Computed values

1. Mo interstitial in a-W64B20N16, optimized from starting points in the largest free-volume pockets, avg. over sites: r²SCAN (remark: this method missed its lab check; a learned potential made the glass; single hops understate the barrier to diffusion) min Em (single hop) 2.46 eV, E_sol(TS) of the lowest-barrier hop, ref. bulk Mo 3.03 eV
2. α-quartz SiO2, Si vacancy (V_Si), charge -3, spin 1/2, about C1 symmetry, nucleus: Si with 4 O at 1.61 to 1.64 Å, 1.61 Å from the atom with the most spin: HSE (remark: HSE06, which gave the structure, may spread the hole too far) Voronoi atomic spin population ρ 0.002 electrons, site-projected net spin of s character (PAW sphere) -0.004 electrons, site-projected net spin of p character (PAW sphere) -0.005 electrons, d-projected spin magnetization within the atom's PAW sphere 0.007 electrons
3. gas-phase ion-pair formation e⁻ + Sn(NEtMe) → Sn⁻ + NEtMe⁺ (rearranged) + e⁻: CCSD(T)//ωB97X-D3(BJ) (remark: not checked against measurements) thermochemical reaction threshold ΔE(0 K) 6.54 eV
4. CaSi2 [R-3m], calcium-on-silicon-site plus silicon monovacancy pair: r²SCAN (remark: not checked against measurements; a lower path may exist; may not be converged with the cell's size) ΔVm (c axis) 0.2 Å³, unstable-mode frequency (magnitude) at the saddle point for diffusion along [001] 5.3 THz
5. bare C54-TiSi2(001), surface Ti atom (bonded to H and 8 Si, and to Si of the adsorbate; 0.1 Å above the adsorbate-free surface's top heavy atom; one of 3 alike) beside intact adsorbed Si2H6, coverage 0.64 per nm²: RPBE ΔSCF on r²SCAN+rVV10 geometries (remark: its lab check passed, but had no case like this; the thin slab distorts; the surface is metastable, as it has a lower form; partly dissociated, with a bond stretched by over 18%; at best metastable, as a reacted form is lower) Ti 2p3/2 core-level shift with respect to the substrate line 0.50 eV
6. fluorinated monoclinic ZrO2(-111), with 18.0 F per nm², reaction ZrH2* + F* + H2(g) → ZrH3* + HF(g) at a top Zr atom (originally bonded to already come out onto the surface, 6.4 Å from its site, and has 6 F), in a rebuilt form of the surface, 1.33 nm² cell: RPBE//r²SCAN+rVV10 (remark: not checked against measurements; includes a rearrangement of the surface; the surface has many rebuilt forms, and lower ones may exist; the surface is metastable, as it has a lower form) reaction energy ΔE for taking up the ligand 1.34 eV
7. interstitial O in amorphous InGaZnO4 of low density (4.75 g/cm³), at a site where it rests at charge 0 as a peroxide ion, with O bonded to Ga at 1.91 Å, In at 2.21 Å, and O bonded to Zn at 2.06 Å, In at 2.22 Å: r²SCAN (remark: a learned potential made the glass; not checked against measurements, and a related check on crystals missed; a single hole may be bound too weakly; one site in one model; a lower form of another sort isn't counted) effective U of the defect 0.09 eV
8. Cl-covered monoclinic HfO2(-111), 9.2 Cl atoms/nm², reaction Hf* + 4 Cl* + 4 Hacac(g) → Hf vacancy + Hf(acac)4(g) + 4 HCl(g) at a top Hf atom (originally bonded to 4 O and 3 Cl), lateral cell area of 1.31 nm²: RPBE//r²SCAN+rVV10 (remark: r2SCAN+rVV10 missed its lab check on which materials etch; includes the strain of a crowded layer; may include a rearrangement of the surface) overall reaction energy per atom removed -1.45 eV